Calculated properties

When RbK(IO3)2 (P21/c, no. 14) is calculated with r2SCAN meta-GGA, the E_f is -1.0 eV atom⁻¹.

We ran HSE06 hybrid DFT on AlPS4 (P-42c) and found that its theoretical direct gap Eg^dir is 3.94 eV.